DFT results

Task: estimate the DFT (r2SCAN) result for Ti_Zn with added H near the a-HfO2/a-InGaZn4O7 interface (a-InGaZn4O7 side of interface 1, d = 2.0 Å) (remark: one site in one model; shallow levels aren't counted).
Answer: stable charge state q for any EF in the a-InGaZn4O7 gap 3 e

Task: estimate the HISS result for Ge replacing Zn near the interface of an amorphous Al2O3 layer on amorphous InGaZn4O7 (a-InGaZn4O7 side of interface 1, d = 2.3 Å) (remark: one site in one model; shallow levels aren't counted).
Answer: stable charge state q for any EF in the a-InGaZn4O7 gap 2 e